Simulation summary

4-atom Cu cluster on CH3-terminated Si(111), with one CH3 per top-layer Si atom, lowest-energy structure found, unreacted with the surface by PBEsol (remark: the same calculation in r2SCAN+rVV10 missed its lab check) => energy per atom relative to the bulk metal 2.09 eV, binding energy per atom against free atoms (positive if bound) 1.98 eV, energy to split into adsorbed clusters of 2 and 2 atoms 1.64 eV